formula  case  functional  remark  solute-induced increase in specific grain boundary resistance [fΩ m²]  RA [fΩ m²]  electron reflection coefficient R (mean) [%]  G/A (Landauer) [×10¹⁵ S/m²]
O at the (11-23)[1-100] symmetric tilt grain boundary in hcp Ru  interstitial, 3.63 solute atoms per nm²  LAK + Landauer transport  the same calculation in r2SCAN missed its lab check on pure metals' clean boundaries; may not be converged  0.037  0.694  54.8  0.7898
bcc Mo Σ13(431)[1̄11] symmetric tilt GB with Cl solute  interstitial segregant, 3.95 atoms/nm² of boundary  PBEsol + Landauer transport  the same calculation in r2SCAN missed its lab check on pure metals' clean boundaries; may not be converged  0.281  1.05  56.3  0.5353
C solute at the Σ13(510)[001] symmetric tilt grain boundary of fcc Cu  interstitial segregant, 1.02 atoms/nm² of boundary  r2SCAN + Landauer transport  this method missed its lab check on pure metals' clean boundaries; may not be converged  0.13  0.242  21.5  0.8871